First-principles data

At the DFT-LDA level, Ba$_{2}$Ag$_{2}$CoO$_{2}$Se$_{2}$ (100) (space group #139) (film thickness 8.1 Å) (remark: doubtful) shows a density of states within about 0.2 eV of the Fermi level of 0.376 states/eV per atom.
According to optB88-vdW, Rb$_{2}$TiF$_{5}$ (rubidium titanium fluoride) (space group #71) has a density of states within about 0.2 eV of the Fermi level of 0.347 states/eV per atom, a spin polarisation near the Fermi level of 100 % and a largest spin moment on one atom of 0.896 μB.
According to r2SCAN meta-GGA, the (001) surface of Ti5Co6Cu (space group Immm) (6.0 Å film) has a density of states within about 0.2 eV of the Fermi level of 1.002 states/eV per atom.
At the DFT (PBEsol) level, a (001) film of ScHfAg (about 12 Å thick ({001} on the underlying tetragonal axes)) shows a density of states within about 0.2 eV of the Fermi level of 1.678 states/eV per atom.
At the vdW-DF-C09 level, intermetallic AgCuAl (010) (space group #11) (film thickness 4.4 Å) (remark: doubtful) shows a density of states within about 0.2 eV of the Fermi level of 0.564 states/eV per atom.
At the DFT (PBEsol) level, the (11$\bar{2}$0) surface plane of VMo$_{3}$Ga$_{2}$C$_{2}$ (vanadium molybdenum gallium carbide) (space group #156) (film thickness 4.5 Å) (remark: doubtful: the average over energy may be far from the value at the Fermi level itself, and can even change the other way) shows a density of states within about 0.2 eV of the Fermi level of 0.785 states/eV per atom.
At the r2SCAN meta-GGA level, intermetallic CrFeCo$_{2}$ (100) (space group #119) (film thickness 5.2 Å) (remark: doubtful) shows a density of states within about 0.2 eV of the Fermi level of 1.140 states/eV per atom, a spin polarisation near the Fermi level of -17.70 % and a largest spin moment on one atom of 3.054 μB.
According to r2SCAN meta-GGA, intermetallic TiNb$_{4}$Mo$_{5}$ (110) (space group #123) (film thickness 6.8 Å) (remark: doubtful) has a density of states within about 0.2 eV of the Fermi level of 0.991 states/eV per atom.
At the DFT (PBEsol) level, the (11-20) surface of MgNi4P2 (space group R-3m) (5.6 Å film) shows a density of states within about 0.2 eV of the Fermi level of 0.583 states/eV per atom.
According to r2SCAN+rVV10, the (10-10) surface of CoPdSb2 (space group P-3m1) (17.1 Å film) has a density of states within about 0.2 eV of the Fermi level of 0.579 states/eV per atom.
At the DFT (PBEsol) level, a film with its surfaces parallel to the (111) planes of CmPd$_{3}$ (~7 Å thick, outermost Cm replaced by Zr) shows a density of states within about 0.2 eV of the Fermi level of 0.506 states/eV per atom, a spin polarisation near the Fermi level of 1.67 % and a largest spin moment on one atom of 6.555 μB.
According to r2SCAN meta-GGA, intermetallic Zr$_{2}$NbPd (space group #123) has a density of states within about 0.2 eV of the Fermi level of 0.775 states/eV per atom and a mean Fermi velocity of 3.897 10⁵ m/s.
At the r2SCAN meta-GGA level, the (100) surface of Co2Ge (space group Pnma) (4.9 Å film) shows a density of states within about 0.2 eV of the Fermi level of 0.514 states/eV per atom and a largest spin moment on one atom of 2.055 μB.
According to WC, the (100) surface of Pd2NiAu3Sn6 (space group C2/m) (10.8 Å film) has a density of states within about 0.2 eV of the Fermi level of 0.514 states/eV per atom.
At the DFT (PBEsol) level, a film with its surfaces parallel to the (101) planes of intermetallic Nb$_{8}$Ru (~9 Å thick ({310} of the parent cubic lattice), outermost Nb replaced by Ta) shows a density of states within about 0.2 eV of the Fermi level of 1.011 states/eV per atom.
At the r2SCAN meta-GGA level, intermetallic Nb$_{5}$Ru$_{6}$Pd (010) (space group #71) (film thickness 10.1 Å) shows a density of states within about 0.2 eV of the Fermi level of 0.651 states/eV per atom.
At the HSE06 hybrid DFT level, the (101) surface of Ta4FeZn (space group P4/mcc) (3.9 Å film) shows a density of states within about 0.2 eV of the Fermi level of 0.726 states/eV per atom.
According to r2SCAN+SOC, intermetallic Au$_{3}$Cu$_{2}$Zn$_{3}$ (10$\bar{1}$0) (space group #189) (film thickness 6.0 Å) (remark: doubtful) has a density of states within about 0.2 eV of the Fermi level of 0.368 states/eV per atom.
At the r2SCAN meta-GGA level, a (010) film of Co2Ge3 (about 10 Å thick) shows a density of states within about 0.2 eV of the Fermi level of 0.430 states/eV per atom.
At the HSE06 hybrid DFT level, the (100) surface plane of YPd$_{7}$Si$_{2}$ (yttrium palladium silicide) (space group #139) (film thickness 8.0 Å) shows a density of states within about 0.2 eV of the Fermi level of 0.347 states/eV per atom.
At the DFT-LDA level, the (11$\bar{2}$0) surface plane of In$_{3}$GaTe$_{4}$ (indium gallium telluride) (space group #166) (film thickness 10.7 Å) shows a density of states within about 0.2 eV of the Fermi level of 0.178 states/eV per atom.
At the HSE06 hybrid DFT level, intermetallic Au$_{2}$GaSn$_{2}$ (010) (space group #36) (film thickness 13.0 Å) shows a density of states within about 0.2 eV of the Fermi level of 0.259 states/eV per atom.
According to r2SCAN+SOC, the (11$\bar{2}$0) surface plane of Nb$_{3}$MoAl$_{2}$C$_{2}$ (niobium molybdenum aluminum carbide) (space group #156) (film thickness 7.7 Å) has a density of states within about 0.2 eV of the Fermi level of 0.514 states/eV per atom.
According to DFT-LDA, the (11$\bar{2}$0) surface plane of HfZr$_{2}$N (hafnium zirconium nitride) (space group #166) (film thickness 4.8 Å) has a density of states within about 0.2 eV of the Fermi level of 1.117 states/eV per atom.